First-principles data

Q: What does LDA give for C2H6Hg in P21/c (at 1 GPa) (remark: doubtful)?
A: The harmonic average of the effective mass of holes over crystal directions is 2.631 mₑ.

Task: estimate the BEEF-vdW result for Cd6S4SeTe in Cm, monoclinic.
Answer: harmonic average of the effective mass of holes over crystal directions 0.268 mₑ

Q: What does LDA give for AgBC4P4 in P-43m, cubic (remark: doubtful)?
A: The harmonic average of the effective mass of holes over crystal directions is 2.358 mₑ.

Q: What does r²SCAN give for ordered In0.5Sc0.5N in P-3m1, trigonal (on the lattice of GaScN2)?
A: The harmonic average of the effective mass of holes over crystal directions is 0.860 mₑ.

Task: estimate the r2SCAN+D3(BJ) result for CS2 in P42/mnm (remark: doubtful).
Answer: harmonic average of the effective mass of holes over crystal directions 0.956 mₑ

Q: What does GGA-PBEsol give for Mg2VO3 in Immm?
A: The harmonic average of the effective mass of holes over crystal directions is 1.980 mₑ and the max. atomic spin moment ms is 2.299 μ_B.

Task: estimate the GGA-PBEsol result for β-N4Si3 (-1.6% uniaxial strain along [0001]).
Answer: harmonic average of the effective mass of holes over crystal directions 1.067 mₑ, strain energy 4.455 meV per atom and uniaxial stress (tension positive) -8.318 GPa

Q: What does WC give for In4O8Si in C2/m, monoclinic (at 16 GPa) (remark: doubtful)?
A: The harmonic average of the effective mass of holes over crystal directions is 4.667 mₑ.

Q: What does MS0 give for BaO8P2Se in C2/m, monoclinic (remark: doubtful)?
A: The harmonic average of the effective mass of holes over crystal directions is 2.670 mₑ.

Q: What does GGA-PBEsol give for F6GaTl in R-3, rhombohedral (remark: doubtful)?
A: The harmonic average of the effective mass of holes over crystal directions is 2.876 mₑ.

Q: What does MS-B86bl give for Ag2Li2S4Ti in Cm, monoclinic?
A: The harmonic average of the effective mass of holes over crystal directions is 2.723 mₑ.

Q: What does GLLB-SC give for KNbO3 in P4mm, tetragonal (-2% biaxial strain in the (110) plane) (remark: doubtful)?
A: The harmonic average of the effective mass of holes over crystal directions is 1.802 mₑ.

Q: What does LDA give for GeSi5 in P-3m1, trigonal (-2% uniaxial strain along [0001]) (remark: doubtful: the gap is so narrow that the bands may be inverted)?
A: The harmonic average of the effective mass of holes over crystal directions is 0.203 mₑ.

Q: What does HSE06+D3 give for CH4N2Se in P21212, orthorhombic (remark: doubtful)?
A: The harmonic average of the effective mass of holes over crystal directions is 1.365 mₑ.

Task: estimate the rev-vdW-DF2 result for TeAsI in P3m1.
Answer: harmonic average of the effective mass of holes over crystal directions 0.428 mₑ, G_VRH 16.04 GPa, VRH Young's modulus 39.86 GPa, elastic tensor component C11 66.62 GPa and elastic tensor component C12 17.54 GPa

Q: What does AM05 give for AsB4P2Sb in Pm, monoclinic (+3% shear strain between [010] and [001]) (remark: doubtful: the gap is so narrow that the bands may be inverted)?
A: The harmonic average of the effective mass of holes over crystal directions is 0.336 mₑ.

Task: estimate the mBJ result for CoGa2SSe3 in P1, triclinic (remark: not the ground state).
Answer: harmonic average of the effective mass of holes over crystal directions 0.571 mₑ and max. atomic spin moment ms 2.573 μ_B

Task: estimate the r²SCAN result for BiO6Pb2Sc in Fm-3m, cubic (on the lattice of Ba2ScBiO6) (remark: doubtful).
Answer: harmonic average of the effective mass of holes over crystal directions 1.627 mₑ

Task: estimate the GGA-PBEsol result for AlF6Na3 in I4/mmm, tetragonal (remark: doubtful).
Answer: harmonic average of the effective mass of holes over crystal directions 5.394 mₑ

Task: estimate the rev-vdW-DF2 result for HT-CuCN in R3m (on the lattice of AgCN).
Answer: harmonic average of the effective mass of holes over crystal directions 3.022 mₑ, G_VRH 10.39 GPa, VRH Young's modulus 22.50 GPa, elastic tensor component C11 5.32 GPa and elastic tensor component C12 1.41 GPa

Q: What does r²SCAN give for SrCu3InSe4 in Ama2 (on the lattice of SrCu3InS4)?
A: The harmonic average of the effective mass of holes over crystal directions is 0.531 mₑ.

Q: What does r²SCAN give for ordered BaPdSe0.5S1.5 in Ima2, orthorhombic (remark: doubtful)?
A: The harmonic average of the effective mass of holes over crystal directions is 1.227 mₑ.

Q: What does r²SCAN give for PbS2Se2Zn3 in Cmm2, orthorhombic?
A: The harmonic average of the effective mass of holes over crystal directions is 0.767 mₑ.

Q: What does SCC-DFTB+LJ (tight binding) give for C18H16S2 in P21/c (remark: doubtful)?
A: The harmonic average of the effective mass of holes over crystal directions is 5.536 mₑ.